hybrid DFT (HSE06) gives Al3O7P [#160] a bulk modulus in HSE06 of 187 GPa, a shear modulus in HSE06 of 95 GPa and a Young's modulus in HSE06 of 243 GPa.